| formula | symmetry | method | n(Pr 5d) per atom summed over filled states | occupied Pr 5d band center relative to the Fermi level [eV] | n(Rh 4d) per atom summed over filled states | occupied Rh 4d band center relative to the Fermi level [eV] | n(Ge 4s) per atom summed over filled states | occupied Ge 4s band center relative to the Fermi level [eV] |
|---|---|---|---|---|---|---|---|---|
| PrRhGe (praseodymium rhodium germanide) | No. 62 | r²SCAN | 2.2 | -2.40 | 8.3 | -2.47 | 1.4 | -8.91 |